Compound; Symmetry; Theory; Result
Ge3P4; P-43m; r2SCAN+rVV10; "m*_DOS,e 0.50 m0; hole DOS mass 2.68 m0; minimum CB to CB+1 separation ΔE_min around the CBM 0.00 eV; lightest principal electron mass 0.31 m0; maximum directional electron effective mass 0.31 m0; absolute CBM offset between spin channels 0.00 eV"
alpha-Al4SiC4; -; DFT (r2SCAN); "m*_DOS,e 0.77 m0; hole DOS mass 5.23 m0; minimum CB to CB+1 separation ΔE_min around the CBM 0.10 eV; lightest principal electron mass 0.30 m0; maximum directional electron effective mass 0.50 m0; absolute CBM offset between spin channels 0.00 eV"
Zr3WN6; Cmc21; DFT (r2SCAN); "m*_DOS,e 1.75 m0; hole DOS mass 4.28 m0; minimum CB to CB+1 separation ΔE_min around the CBM 0.42 eV; lightest principal electron mass 0.81 m0; maximum directional electron effective mass 2.08 m0; absolute CBM offset between spin channels 0.00 eV"
Ca2SbH; P4/nmm; r2SCAN+rVV10; "m*_DOS,e 0.83 m0; hole DOS mass 0.71 m0; minimum CB to CB+1 separation ΔE_min around the CBM 0.00 eV; lightest principal electron mass 0.40 m0; maximum directional electron effective mass 0.58 m0; absolute CBM offset between spin channels 0.00 eV"
Al2Ca3O6; I4/mmm; DFT (r2SCAN); "m*_DOS,e 0.79 m0; hole DOS mass 2.17 m0; minimum CB to CB+1 separation ΔE_min around the CBM 1.04 eV; lightest principal electron mass 0.62 m0; maximum directional electron effective mass 1.43 m0; absolute CBM offset between spin channels 0.00 eV"
LiNbO3-type SnMgO3; -; r2SCAN+rVV10; "m*_DOS,e 0.32 m0; hole DOS mass 9.28 m0; minimum CB to CB+1 separation ΔE_min around the CBM 3.81 eV; lightest principal electron mass 0.32 m0; maximum directional electron effective mass 0.34 m0; absolute CBM offset between spin channels 0.00 eV"
α-AlNaO2; -; r2SCAN+rVV10; "m*_DOS,e 0.41 m0; hole DOS mass 11.76 m0; minimum CB to CB+1 separation ΔE_min around the CBM 3.41 eV; lightest principal electron mass 0.41 m0; maximum directional electron effective mass 0.43 m0; absolute CBM offset between spin channels 0.00 eV"
GaCd2CuTe4; I-42m; r2SCAN+rVV10, without spin-orbit coupling, at 300 K; "m*_DOS,e 0.09 m0; hole DOS mass 1.52 m0"
TbNaP2S6; P-1; DFT (r2SCAN); "m*_DOS,e 1.23 m0; hole DOS mass 4.49 m0; minimum CB to CB+1 separation ΔE_min around the CBM 0.33 eV; lightest principal electron mass 0.71 m0; maximum directional electron effective mass 1.85 m0; absolute CBM offset between spin channels 0.00 eV"
AlRbO2; Fd-3m; r2SCAN+rVV10; "m*_DOS,e 0.39 m0; hole DOS mass 10.68 m0; minimum CB to CB+1 separation ΔE_min around the CBM 2.71 eV; lightest principal electron mass 0.40 m0; maximum directional electron effective mass 0.40 m0; absolute CBM offset between spin channels 0.00 eV"
InCd2CuS4; I-42m; DFT (r2SCAN); "m*_DOS,e 0.12 m0; hole DOS mass 1.64 m0; minimum CB to CB+1 separation ΔE_min around the CBM 2.06 eV; lightest principal electron mass 0.13 m0; maximum directional electron effective mass 0.13 m0; absolute CBM offset between spin channels 0.00 eV"
Be2CdS3; Fdd2; r2SCAN+rVV10; "m*_DOS,e 0.44 m0; hole DOS mass 1.40 m0; minimum CB to CB+1 separation ΔE_min around the CBM 0.24 eV; lightest principal electron mass 0.33 m0; maximum directional electron effective mass 0.72 m0; absolute CBM offset between spin channels 0.00 eV"
Sn4CaTe5; I4/mmm; DFT (r2SCAN); "m*_DOS,e 0.73 m0; hole DOS mass 0.22 m0; average hole effective mass (r2SCAN) 0.07 m0; minimum CB to CB+1 separation ΔE_min around the CBM 0.05 eV; lightest principal electron mass 0.14 m0; maximum directional electron effective mass 1.14 m0"
BeZnSe2; I-42d; a calculation of effective masses (r2SCAN on HSE06's structure, without spin-orbit coupling); "m*_DOS,e 0.25 m0; hole DOS mass 1.37 m0; avg. m_h* 0.65 m0; minimum CB to CB+1 separation ΔE_min around the CBM 0.01 eV; lightest principal electron mass 0.22 m0; maximum directional electron effective mass 0.30 m0"
ordered Cd0.2Zn0.8O; I-4m2; DFT (r2SCAN); "m*_DOS,e 0.15 m0; hole DOS mass 3.71 m0; minimum CB to CB+1 separation ΔE_min around the CBM 2.08 eV; lightest principal electron mass 0.16 m0; maximum directional electron effective mass 0.16 m0; absolute CBM offset between spin channels 0.00 eV"
YLuO3; Pnma; r2SCAN+rVV10; "m*_DOS,e 0.51 m0; hole DOS mass 1.43 m0; minimum CB to CB+1 separation ΔE_min around the CBM 0.52 eV; lightest principal electron mass 0.46 m0; maximum directional electron effective mass 0.65 m0; absolute CBM offset between spin channels 0.00 eV"